monoclinic zirconium oxide, Ga replacing Zr paired with La replacing Zr, q = -2 | r²SCAN | net atomic charge from Bader analysis for one O atom 1.0 Å from the center of the defect -1.31 e | net atomic charge from Bader analysis for one O atom 2.1 Å from the center of the defect -1.31 e | net atomic charge from Bader analysis for one O atom 2.3 Å from the center of the defect -1.30 e | net atomic charge from Bader analysis for one O atom 2.7 Å from the center of the defect -1.35 e | net atomic charge from Bader analysis for one Zr atom 2.9 Å from the center of the defect 2.64 e | net atomic charge from Bader analysis for one Zr atom 3.0 Å from the center of the defect 2.65 e
monoclinic hafnium dioxide (#14), Sc replacing Hf paired with Cu in an interstitial position, q = 0 | r²SCAN | net atomic charge from Bader analysis for one O atom 5.7 Å from the center of the defect -1.35 e